With LAK on r2SCAN geometries, we obtain for an O atom (bonded to 1 In and 3 Zn; 3.14 Å from the defect) at an O vacancy holding two H (charge +2; as one H on metal and a hydroxyl; the missing O was bonded to 4 In; nearest metals In at 1.9 Å, In at 2.2 Å, In at 2.3 Å, In at 2.3 Å and Zn at 3.5 Å) in amorphous oxide of In and Zn in the atomic ratio 1:1 (remark: such values missed their lab check; a learned potential made the glass) an oxygen-17 quadrupolar coupling C_Q of -1.40 MHz.